[PET-OMat-S (machine-learned potential)] orthorhombic NaHg₂GaS₄ (sodium mercury gallium sulfide) [Ama2, #40]: energy of formation = -0.51 eV/atom
[r²SCAN] AuO [P21/c] (remark: doubtful: two programs disagree under PBEsol): energy of formation = -0.14 eV/atom
[LDA] RbMgAuTe2 [Cmme]: energy of formation = -0.67 eV/atom
[PBEsol] trigonal ZrTaSiSn [P3m1, #156]: energy of formation = -0.36 eV/atom
[r²SCAN] monoclinic Sr₂Mg₂ZnAu₃Ga₄ [Cm, #8]: energy of formation = -0.58 eV/atom
[RPA@r²SCAN] SiS2 [P6322]: energy of formation = -0.55 eV/atom; vs measured: SiS2 (Ibam): formation enthalpy -250.6 kJ/mol (298 K)
[r²SCAN+rVV10] V2MoTiN4 [P-6m2]: energy of formation = -1.21 eV/atom
[LDA] trigonal InGa₃PAs₃ [P3m1, #156] (remark: doubtful: it includes the strain energy of another functional's geometry): energy of formation = -0.27 eV/atom
[r²SCAN] BaRu2SbP [I4mm]: energy of formation = -0.80 eV/atom
[PET-OMat-S (machine-learned potential)] orthorhombic Ba-Sr-Sc compound BaSr₄Sc [Amm2, #38]: energy of formation = 0.21 eV/atom
[PBEsol] orthorhombic Mg₄SSe₂Te [Aem2, #39]: energy of formation = -1.15 eV/atom
[PET-MAD-S 1.6 (machine-learned potential)] TaMo2S3Se3 [Cm] (remark: doubtful: it includes the strain energy of another functional's geometry): energy of formation = -0.96 eV/atom